First-principles data

Formula, Symmetry, Case, Functional, Remark, Substitutional energy [eV]
SrPtAl₆, P4/mmm, "platinum-site silver, 1 of 4 replaced", HSE06 hybrid DFT, -, 3.04
ordered In₀.₅Ga₀.₃₇₅Al₀.₁₂₅Sb, Cm, "gallium-site cadmium (site 2 of 3), 1 of 6 replaced", r2SCAN+rVV10, -, 0.51
tetragonal strontium titanium oxide, -, "oxygen-site bromine (6-fold site), 1 of 24 replaced", BLYP, doubtful: it includes the strain energy of another functional's geometry, 5.37
Ga₂Te₅ (digallium pentatelluride), I4/m, "gallium-site silver, 1 of 8 replaced", HSE06 hybrid DFT, doubtful: it includes the strain energy of another functional's geometry, 2.30
Mo₃VS₄Te₄, Pm, "tellurium-site chlorine (site 3 of 4), 1 of 8 replaced", PET-OMAD-S (machine-learned potential), doubtful: it includes the strain energy of another functional's geometry, -0.38
CrCo₃, P4/mmm, "cobalt-site zinc (next to 8 Co and 4 Cr), 1 of 24 replaced", r2SCAN+rVV10, doubtful: it includes the strain energy of another functional's geometry, -0.25
cubic antiperovskite Ca₃GeO, Pm-3m, "oxygen-site chlorine, 1 of 8 replaced", SCAN, doubtful: it includes the strain energy of another functional's geometry, 5.08
MgSc₂CSn, P2/m, "magnesium-site cadmium, 1 of 6 replaced", r2SCAN+D3(BJ)-ATM+SOC, doubtful: it includes the strain energy of another functional's geometry, 1.22
K2NaFeO3, Cmme, "N substituting for O (next to 1 Fe), 1 in 12", r2SCAN meta-GGA, -, 4.43
PtCu₃Zn₄, Pmma, "zinc-site aluminum (site 2 of 2), 1 of 16 replaced", r2SCAN meta-GGA, -, -0.52
NaSe₂ (sodium tetraselenide), I-42d, "sodium-site strontium (site 1 of 2), 1 of 16 replaced", HSE06 hybrid DFT, doubtful: it includes the strain energy of another functional's geometry, -1.26
MgMnSn₄, Fmmm, "manganese-site iron, 1 of 4 replaced", DFT (PBEsol), -, -0.18
MgLa₂MnC, P4/mmm, "carbon-site nitrogen, 1 of 6 replaced", DFT (PBEsol), -, -2.31
A15 V₃Co, -, "vanadium-site arsenic, 1 of 24 replaced", HSE06 hybrid DFT, -, -0.33
Nb4WMo3, P4/mmm, "Cr substituting for Mo (site 1 of 2), 1 in 12", r2SCAN+rVV10, -, 0.79
SrYAgSe₃, Cmcm, "selenium-site bromine (5-fold site), 1 of 18 replaced", HSE06 hybrid DFT, -, 1.09
Bi₄Ge₃O₁₂ (BGO), I-43d, "bismuth-site titanium, 1 of 8 replaced", OFR2, doubtful: it includes the strain energy of another functional's geometry, -2.77
RuNi₄Al₅, P4/mmm, "aluminum-site cadmium (site 3 of 3), 1 of 20 replaced", DFT (PBEsol), -, 1.65
VPt₃Te₈, P-3m1, "platinum-site bismuth (site 2 of 2), 1 of 9 replaced", PET-OMat-S (machine-learned potential), doubtful: it includes the strain energy of another functional's geometry, 1.67
Sr9Sn3O2, P-3m1, "Bi substituting for Sn (site 2 of 2), 1 in 6", DFT (PBEsol), -, -0.14
Mg2RuPt9, P4/mmm, "Au substituting for Pt (site 3 of 4), 1 in 18", r2SCAN+SOC, -, 0.32
cubic La2O3, Ia-3, "Eu substituting for La (site 1 of 2), 1 in 16", SevenNet-0 (machine-learned potential), -, 1.80
Chevrel-phase NaMo₆Se₈, -, "selenium-site phosphorus (next to 4 Mo), 1 of 16 replaced", DFT (PBEsol), -, 0.63
chalcopyrite magnesium germanium phosphide, -, "magnesium-site hafnium, 1 of 8 replaced", PET-OMat-S (machine-learned potential), -, 0.92